Calculated properties

Task: estimate the hybrid DFT (HSE06) result for a sheet of PbAt2 (two layers, turned 180°, At over Pb).
Answer: conduction band minimum below the vacuum level 3.76 eV